Relaxed structures from a DFT study of interstitial C in InAl3P4 (P-43m)

They can include metastable forms and reference structures, such as a clean host or a free molecule. Learned potentials proposed many of the starting structures, and made any amorphous part.

A periodic cell (Al18CIn6P24, charge +2), relaxed in DD-RSH-CAM with forces of up to 0.14 eV/Å left:
49
Lattice="-5.5794 -5.5794 5.5794 -5.5794 5.5794 5.5794 -5.5794 0 -11.1589" pbc="T T T"
P -7.077 -1.436 -9.646
P -9.77 -1.542 -6.963
P -7.317 1.309 -6.865
P -9.809 4.222 -6.919
Al -8.212 -2.71 -5.619
In -5.466 0.054 -5.645
Al -8.541 2.813 -5.494
In -11.226 -5.43 -5.408
P -6.892 -1.434 -4.168
P -9.77 1.412 -4.046
P -9.522 -3.971 -3.941
Al -8.201 0.052 -2.905
Al -12.058 -2.788 -2.781
C -10.142 -2.799 -2.783
Al -2.778 -0.012 -2.785
Al -11.192 2.804 -2.766
P -9.473 -1.638 -1.635
P -4.106 -1.467 -1.477
P -12.61 1.412 -1.46
P -7.004 1.463 -1.473
P -9.663 4.132 -1.518
In -11.114 -0.148 -0.16
Al -8.181 -2.888 0.046
In -5.561 -0.011 -0.018
Al -8.355 2.789 -0.029
P -9.693 1.37 1.323
P -9.654 -4.096 1.443
P -12.602 -1.489 1.374
P -7.028 -1.42 1.465
P -4.182 1.472 1.5
P -7.048 4.115 1.454
Al -11.156 -2.789 2.739
Al -11.057 2.748 2.726
Al -5.65 -2.796 2.818
Al -2.951 -0.083 2.806
Al -8.381 0.018 2.77
Al -5.631 2.823 2.848
Al -13.756 -0.055 2.85
P -9.748 -1.442 4.051
P -12.485 1.444 4.107
P -7.062 1.448 4.147
P -7.087 -4.109 4.165
Al -8.524 -2.807 5.52
In -11.113 -0.043 5.617
In -5.602 -0.008 5.595
Al -8.373 2.807 5.587
P -7.345 -1.295 6.919
P -9.768 1.53 7.041
Al -8.539 0.096 8.423

A periodic cell (Al18CIn6P24, charge +1, net moment 1 μB), relaxed in DD-RSH-CAM:
49
Lattice="-5.5794 -5.5794 5.5794 -5.5794 5.5794 5.5794 -5.5794 0 -11.1589" pbc="T T T"
P -7.005 -1.433 -9.711
P -6.99 1.467 -7.124
Al -8.379 2.711 -5.677
Al -8.327 -2.605 -5.629
In -5.498 0.113 -5.623
In -10.999 -5.507 -5.417
P -6.998 -1.304 -4.166
P -9.717 1.482 -4.146
P -9.546 -3.824 -3.966
C -8.383 -4.471 -2.773
Al -11.208 -2.596 -2.753
Al -5.534 -2.595 -2.833
Al -8.373 0.069 -2.791
Al -11.262 2.694 -2.806
Al -5.485 2.7 -2.775
Al -2.679 0.042 -2.736
P -7.191 -3.822 -1.612
P -12.753 1.457 -1.456
P -15.288 -1.417 -1.432
P -4.082 -1.365 -1.438
P -9.741 -1.311 -1.416
P -7.025 1.479 -1.437
P -9.852 3.871 -1.317
In -5.558 0.049 0.033
In -11.236 0.116 0.032
Al -8.409 -2.606 0.052
Al -8.36 2.706 0.099
P -12.473 -1.691 1.319
P -7.035 4.166 1.426
P -9.575 -4.12 1.455
P -7.022 -1.381 1.504
P -9.751 1.465 1.546
P -4.111 1.517 1.475
Al -2.773 0.026 2.739
Al -5.581 -2.766 2.79
Al -13.958 -0.782 2.792
Al -8.386 0.027 2.841
Al -5.583 2.851 2.787
P -9.734 -1.433 4.13
P -4.135 -1.385 4.075
P -7.048 1.517 4.106
P -6.934 -4.093 4.231
In -11.318 0.074 5.412
In -5.599 0.047 5.542
Al -8.373 -2.749 5.59
Al -8.367 2.832 5.567
P -9.807 1.489 6.926
P -7.08 -1.363 7.014
Al -8.486 0.04 8.312

A periodic cell (Al18CIn6P24), relaxed in DD-RSH-CAM with forces of up to 0.13 eV/Å left:
49
Lattice="-5.5794 -5.5794 5.5794 -5.5794 5.5794 5.5794 -5.5794 0 -11.1589" pbc="T T T"
P -6.989 1.46 -7.124
In -5.461 0.098 -5.657
Al -8.376 2.698 -5.675
Al -8.34 -2.629 -5.622
In -10.971 -5.467 -5.385
P -6.975 -1.316 -4.182
P -9.714 1.457 -4.149
P -12.566 4.149 -4.128
P -9.532 -3.796 -3.954
Al -11.205 -2.617 -2.783
Al -5.54 -2.617 -2.806
Al -8.365 0.035 -2.794
Al -11.254 2.672 -2.804
Al -5.496 2.688 -2.788
C -8.43 -4.436 -2.723
Al -2.663 0.043 -2.74
P -7.208 -3.792 -1.617
P -12.752 1.447 -1.46
P -15.296 -1.412 -1.418
P -4.064 -1.356 -1.442
P -9.75 -1.326 -1.414
P -7.018 1.46 -1.436
P -9.832 3.835 -1.333
Al -8.39 -2.623 0.048
In -5.555 0.034 0.037
In -11.252 0.096 0.047
Al -8.358 2.688 0.096
P -12.5 -1.702 1.334
P -7.022 4.168 1.411
P -9.571 -4.127 1.458
P -7.032 -1.37 1.521
P -9.754 1.459 1.545
P -4.112 1.523 1.468
Al -2.768 0.03 2.732
Al -5.58 -2.748 2.789
Al -13.968 -0.702 2.798
Al -8.397 0.029 2.85
Al -5.582 2.858 2.788
P -9.753 -1.435 4.129
P -4.123 -1.38 4.064
P -7.053 1.523 4.11
P -6.925 -4.085 4.233
In -11.343 0.117 5.38
In -5.601 0.037 5.533
Al -8.377 -2.735 5.584
Al -8.362 2.848 5.574
P -9.812 1.498 6.925
P -7.096 -1.349 7.013
Al -8.499 0.043 8.314

A periodic cell (Al18CIn6P24, charge -1, net moment 1 μB), relaxed in DD-RSH-CAM:
49
Lattice="-5.5794 -5.5794 5.5794 -5.5794 5.5794 5.5794 -5.5794 0 -11.1589" pbc="T T T"
Al -8.314 0.122 -8.401
P -9.588 -1.3 -7.045
P -6.977 1.523 -7.034
P -9.687 4.113 -7.024
Al -8.388 -2.731 -5.587
In -11.152 0.005 -5.567
In -5.562 0.025 -5.586
Al -8.35 2.802 -5.567
In -11.181 5.468 -5.533
P -9.754 -4.094 -4.165
P -7.021 -1.451 -4.13
P -9.693 1.481 -4.112
P -12.614 -1.322 -4.007
P -12.647 4.07 -4.044
Al -2.855 -0.238 -2.944
Al -11.139 -2.713 -2.789
Al -8.341 0.015 -2.814
Al -11.171 2.768 -2.756
Al -13.987 0.081 -2.722
P -7.078 -4.148 -1.469
P -4.184 -1.556 -1.472
P -9.654 -1.432 -1.456
P -6.988 1.451 -1.513
P -9.708 4.125 -1.469
P -12.622 1.481 -1.392
P -1.936 0.887 -1.196
Al -8.354 2.741 -0.077
Al -8.324 -2.76 0.006
In -11.147 -0.009 0.001
In -5.449 0.093 -0.034
P -6.991 -1.346 1.377
P -9.695 1.47 1.43
P -4.047 1.594 1.436
P -7 4.016 1.352
P -9.654 -4.122 1.452
P -12.606 -1.443 1.467
Al -11.114 -2.77 2.785
Al -13.992 0.014 2.755
Al -8.351 0.021 2.766
Al -11.198 2.736 2.78
Al -5.571 2.771 2.81
Al -5.572 -2.558 2.86
P -9.691 -1.407 4.108
C -6.781 -3.084 4.235
P -7.051 1.467 4.152
Al -8.183 -2.626 5.525
In -11.152 0.024 5.581
Al -8.408 2.768 5.619
P -9.787 1.507 7.117

A periodic cell (Al18CIn6P24, charge -2), relaxed in DD-RSH-CAM:
49
Lattice="-5.5794 -5.5794 5.5794 -5.5794 5.5794 5.5794 -5.5794 0 -11.1589" pbc="T T T"
P -7.054 1.468 -7.051
Al -8.351 -2.776 -5.625
In -5.603 -0.022 -5.613
Al -8.345 2.845 -5.595
In -11.146 5.545 -5.576
In -11.012 -0.045 -5.459
P -9.701 -4.083 -4.162
P -12.59 -1.507 -4.117
P -7.127 -1.383 -4.144
P -9.65 1.534 -4.066
Al -2.798 -0.014 -2.82
Al -5.623 2.732 -2.779
Al -11.215 2.838 -2.827
Al -11.133 -2.774 -2.748
Al -8.384 0.039 -2.747
P -6.976 -4.104 -1.598
P -9.729 4.201 -1.577
P -4.183 -1.46 -1.543
P -12.644 1.442 -1.522
P -9.709 -1.406 -1.388
P -7.126 1.493 -1.377
Al -8.336 -2.851 -0.064
In -5.594 0.005 -0.029
Al -8.643 2.781 0.036
In -11.063 0.24 0.066
C -10.13 1.943 1.004
P -9.72 -4.136 1.42
P -6.937 -1.617 1.402
P -12.53 -1.404 1.414
P -7.098 4.115 1.378
P -4.157 1.411 1.509
P -8.864 1.609 2.295
Al -11.098 2.768 2.504
Al -5.524 -2.902 2.748
Al -13.931 0.027 2.711
Al -2.792 -0.031 2.785
Al -5.711 2.726 2.762
Al -8.158 -0.36 2.993
P -7.02 -4.163 4.118
P -4.127 -1.498 4.093
P -4.157 4.09 4.072
P -9.726 -1.635 4.213
P -6.902 1.316 4.251
Al -8.407 2.72 5.424
In -11.185 -0.001 5.513
Al -8.366 -2.903 5.636
P -9.659 1.397 6.965
P -7.11 4.096 6.961
Al -8.369 -0.042 8.337

A periodic cell (Al18CIn6P24, charge +4), relaxed in DD-RSH-CAM with forces of up to 0.12 eV/Å left:
49
Lattice="-5.5794 -5.5794 5.5794 -5.5794 5.5794 5.5794 -5.5794 0 -11.1589" pbc="T T T"
P -7.067 1.413 -7.057
Al -8.405 -2.765 -5.869
In -5.369 0.141 -5.795
Al -8.363 2.742 -5.573
P -9.688 1.401 -4.162
P -12.569 4.111 -4.099
P -9.405 -3.953 -3.937
P -7.209 -1.76 -3.948
C -7.987 -3.174 -3.168
Al -2.719 0.009 -2.804
Al -11.147 2.707 -2.847
Al -5.591 2.742 -2.801
Al -11.244 -2.687 -2.703
Al -8.478 0.041 -2.685
P -7.213 -3.955 -1.754
P -15.19 -1.505 -1.51
P -12.611 1.419 -1.523
P -7.003 1.407 -1.473
P -9.809 -1.387 -1.373
P -4 -1.398 -1.411
P -9.731 3.94 -1.405
In -5.558 -0.021 -0.008
Al -8.293 2.706 0.014
Al -8.475 -2.686 0.052
In -11.24 0.079 0.077
P -12.592 -1.53 1.429
P -7.013 -1.48 1.418
P -4.111 1.456 1.409
P -7.028 4.11 1.438
P -9.684 -4.161 1.474
P -9.632 1.407 1.451
Al -5.564 -2.804 2.716
Al -2.794 0.008 2.708
Al -13.971 -0.292 2.815
Al -8.298 -0.02 2.774
Al -5.547 2.747 2.764
Al -10.858 2.813 2.823
P -9.645 -1.518 4.023
P -4.165 -1.407 3.999
P -6.98 -4.092 4.094
P -7.001 1.445 4.098
In -5.724 5.338 5.33
In -5.576 -0.022 5.543
Al -8.35 -2.827 5.555
Al -8.29 2.771 5.554
In -10.894 -0.245 5.721
P -7.028 -1.48 6.98
P -9.662 1.475 6.99
Al -8.34 -0.021 8.308

A periodic cell (Al18CIn6P24, charge +3, net moment 1 μB), relaxed in DD-RSH-CAM with forces of up to 0.25 eV/Å left:
49
Lattice="-5.5794 -5.5794 5.5794 -5.5794 5.5794 5.5794 -5.5794 0 -11.1589" pbc="T T T"
P -7.034 -1.441 -9.685
P -7.016 1.448 -7.095
Al -8.254 -2.571 -5.698
Al -8.392 2.725 -5.658
In -5.505 0.117 -5.616
P -7.021 -1.32 -4.143
P -9.718 1.491 -4.141
P -9.542 -3.865 -3.937
Al -5.454 -2.561 -2.917
C -8.377 -4.397 -2.783
Al -8.371 0.105 -2.791
Al -11.246 2.712 -2.814
Al -5.498 2.715 -2.767
Al -11.291 -2.556 -2.665
Al -2.693 0.037 -2.73
P -7.209 -3.865 -1.63
P -12.727 1.446 -1.473
P -15.268 -1.42 -1.446
P -4.098 -1.376 -1.428
P -9.718 -1.322 -1.439
P -7.023 1.49 -1.44
P -9.849 3.907 -1.317
In -11.227 0.121 0.026
In -5.563 0.063 0.026
Al -8.484 -2.569 0.118
In -16.686 -0.01 0.065
Al -8.346 2.721 0.082
P -12.469 -1.658 1.315
P -7.052 4.163 1.442
P -9.598 -4.133 1.47
P -7.004 -1.393 1.489
P -9.724 1.447 1.518
P -4.121 1.51 1.479
Al -2.799 0.025 2.749
Al -5.582 -2.782 2.789
Al -13.952 -0.786 2.79
Al -8.362 0.024 2.832
Al -5.583 2.841 2.788
P -9.707 -1.443 4.106
P -4.154 -1.4 4.09
P -7.04 1.509 4.103
P -6.966 -4.074 4.217
In -11.214 -0.007 5.507
In -5.594 0.061 5.549
Al -8.385 -2.758 5.605
Al -8.357 2.823 5.553
P -9.777 1.508 6.94
P -7.066 -1.371 7.004
Al -8.472 0.037 8.306

A periodic cell (Al18CIn6P24, charge +1, atomic moments summing to 0.4 μB), relaxed in r2SCAN with forces of up to 0.14 eV/Å left:
49
Lattice="-5.5794 -5.5794 5.5794 -5.5794 5.5794 5.5794 -5.5794 0 -11.1589" pbc="T T T"
P -7.017 -1.433 -9.655
P -9.713 -1.536 -6.967
P -7.267 1.323 -6.901
In -5.446 0.048 -5.653
Al -8.192 -2.755 -5.603
In -11.136 -0.031 -5.543
Al -8.469 2.806 -5.502
In -11.132 -5.416 -5.395
P -6.876 -1.415 -4.178
P -9.715 1.42 -4.059
P -9.426 -3.982 -3.962
Al -8.188 0.047 -2.857
Al -11.936 -2.785 -2.791
C -10.05 -2.782 -2.793
Al -2.744 -0.009 -2.781
Al -11.132 2.803 -2.766
P -9.384 -1.612 -1.619
P -4.082 -1.47 -1.482
P -12.551 1.415 -1.472
P -6.944 1.483 -1.469
P -9.614 4.138 -1.513
P -15.331 -1.375 -1.352
In -11.045 -0.158 -0.177
Al -8.172 -2.844 0.03
In -5.534 -0.016 -0.021
Al -8.32 2.787 -0.026
P -9.658 1.377 1.345
P -9.609 -4.107 1.428
P -12.537 -1.491 1.371
P -6.976 -1.423 1.479
P -4.148 1.464 1.489
P -7.008 4.123 1.451
Al -11.101 -2.793 2.73
Al -11.064 2.751 2.727
Al -5.6 -2.787 2.831
Al -2.901 -0.082 2.798
Al -13.742 -0.044 2.811
Al -8.333 0.019 2.775
Al -5.591 2.822 2.842
P -9.699 -1.444 4.058
P -12.464 1.432 4.123
P -7.032 -4.12 4.171
P -7.017 1.451 4.159
Al -8.475 -2.813 5.52
In -11.075 -0.029 5.611
Al -8.335 2.818 5.589
P -7.309 -1.314 6.93
P -9.717 1.532 7.05
Al -8.479 0.093 8.426

A periodic cell (Al18CIn6P24, charge -1, atomic moments summing to 0.5 μB), relaxed in r2SCAN with forces of up to 0.19 eV/Å left:
49
Lattice="-5.5794 -5.5794 5.5794 -5.5794 5.5794 5.5794 -5.5794 0 -11.1589" pbc="T T T"
P -7.05 1.466 -7.018
Al -8.396 -2.808 -5.563
In -5.582 -0.006 -5.576
Al -8.383 2.795 -5.545
P -9.786 -4.133 -4.178
P -7.046 -1.473 -4.123
P -9.728 1.436 -4.118
P -4.213 1.459 -4.05
Al -11.176 -2.791 -2.796
Al -8.393 -0.028 -2.778
Al -2.768 0.068 -2.81
Al -11.243 2.709 -2.789
Al -5.641 2.798 -2.755
Al -13.952 -0.03 -2.75
P -9.75 -1.448 -1.454
P -4.028 -1.38 -1.466
P -7.048 1.422 -1.451
C -8.095 -4.389 -1.387
P -12.658 1.407 -1.408
P -9.844 3.999 -1.446
P -6.485 -3.666 -1.174
Al -8.492 -2.964 -0.087
In -5.63 -0.092 0.002
In -11.176 -0.017 0.045
Al -8.364 2.787 -0.05
P -9.631 1.438 1.402
P -4.161 1.431 1.446
P -7.042 4.168 1.401
P -7.134 -1.492 1.453
P -1.472 -1.451 1.466
P -12.683 -1.417 1.521
Al -10.959 2.891 2.669
Al -5.598 -2.75 2.761
Al -14.183 -0.044 2.839
Al -8.354 -0.002 2.804
Al -2.804 0.014 2.801
Al -5.612 2.795 2.757
P -7.027 -4.09 4.107
P -9.702 -1.474 4.114
P -4.13 -1.452 4.126
P -7.049 1.474 4.136
P -4.151 4.091 4.126
In -5.626 5.559 5.541
Al -8.395 -2.811 5.575
In -11.032 0.013 5.621
In -5.597 -0.01 5.575
Al -8.377 2.804 5.592
P -7.066 -1.464 7.028
P -9.641 1.472 7.116
